DFT results

Q: What does r2SCAN+SOC give for Cd substituting for Cu in BaLaCuO4 (I4mm, No. 107) (substitution level 1/5)?
A: The substitutional energy is 0.00 eV.

Q: What does HSE06 give for Ta substituting for In in chalcopyrite copper indium telluride (substitution level 1/8)?
A: The substitutional energy is 2.11 eV.

Task: estimate the MACE-MPA-0 (machine-learned potential) result for S substituting for N (site 1 of 2) in Ti8CN3 (P-4m2, No. 115) (substitution level 1/6).
Answer: substitutional energy 2.22 eV

Task: estimate the PBEsol result for Ga substituting for Al (site 2 of 2) in Zn3Al2Sn3N8 (P-4, No. 81) (substitution level 1/4).
Answer: substitutional energy 1.76 eV

Q: What does PET-OMat-S (machine-learned potential) give for Te substituting for Se in Y4CuSeS2 (P2/m, No. 10) (substitution level 1/4)?
A: The substitutional energy is 1.24 eV.

Task: estimate the PBEsol result for Ti substituting for Cr in CrGa4 (R-3m) (1 in 5).
Answer: substitutional energy 1.17 eV

Task: estimate the PBEsol result for N substituting for O in LaIrSbO6 (P312, No. 149) (substitution level 1/18).
Answer: substitutional energy 3.20 eV

Q: What does PBEsol give for Ag substituting for W in WPt2 (Immm, No. 71) (substitution level 1/9) (remark: doubtful)?
A: The substitutional energy is 1.82 eV.

Q: What does PET-MAD-S 1.6 (machine-learned potential) give for Nb substituting for Ca in CaHf3N4 (P6_3/mmc, No. 194) (substitution level 1/6)?
A: The substitutional energy is 1.69 eV.

Task: estimate the r²SCAN result for F substituting for O (site 7 of 7) in La2Zr2GeO9 (C2/m, No. 12) (substitution level 1/18).
Answer: substitutional energy 1.08 eV

Task: estimate the SevenNet-0 (machine-learned potential) result for Ga substituting for Ni (site 3 of 3) in Pt2PdNi3 (C2, No. 5) (substitution level 1/18).
Answer: substitutional energy -1.48 eV

Task: estimate the LDA result for Se substituting for I in a sheet of strontium hydride iodide (substitution level 1/8) (remark: doubtful: it includes the strain energy of another functional's geometry).
Answer: substitutional energy 2.38 eV

Q: What does r2SCAN+D4 give for I substituting for Te (site 1 of 2) in Cd3Hg3S4Te2 (P3m1, No. 156) (substitution level 1/6) (remark: doubtful)?
A: The substitutional energy is -0.14 eV.

Task: estimate the AM05 result for In substituting for Mg in MgYCu (Pbcm) (1 in 8) (remark: doubtful: it includes the strain energy of another functional's geometry).
Answer: substitutional energy -0.81 eV

Q: What does r²SCAN give for Nb substituting for Zn in trirutile zinc tantalate (substitution level 1/4)?
A: The substitutional energy is 0.01 eV.

Task: estimate the r2SCAN+rVV10 result for Ca substituting for Ba in 2H-barium nickelate (substitution level 1/6) (remark: doubtful: it includes the strain energy of another functional's geometry).
Answer: substitutional energy 0.92 eV

Task: estimate the PBEsol result for In substituting for Sn in Mg2ScSn (P4/mmm) (1 in 8).
Answer: substitutional energy 0.43 eV

Task: estimate the PBEsol result for Ge substituting for O (site 1 of 4) in Ba2ZnO3 (C2/c, No. 15) (substitution level 1/12).
Answer: substitutional energy 5.76 eV

Task: estimate the r²SCAN result for Ba substituting for La in LaPt2B (P3_212, No. 153) (substitution level 1/9).
Answer: substitutional energy 1.43 eV

Q: What does PBEsol give for Pt substituting for Fe (next to 12 Ni) in MnFe3Ni8 (F222, No. 22) (substitution level 1/9)?
A: The substitutional energy is -0.05 eV.

Task: estimate the PBEsol result for Rh substituting for Ir in MgIrP (P21/c) (1 in 8).
Answer: substitutional energy -0.39 eV

Q: What does HSE06 give for Sn substituting for Ge in cristobalite-type germanium oxide (P4_12_12, No. 92) (substitution level 1/8) (remark: doubtful: it includes the strain energy of another functional's geometry)?
A: The substitutional energy is 1.14 eV.

Task: estimate the LDA result for Pb substituting for Ag in Ag2IrF6 (P-31m, No. 162) (substitution level 1/6) (remark: doubtful: it includes the strain energy of another functional's geometry).
Answer: substitutional energy -3.21 eV

Q: What does rVV10 give for As substituting for Se (site 2 of 4) in TaWSe2Te2 (P3m1, No. 156) (substitution level 1/12)?
A: The substitutional energy is 1.52 eV.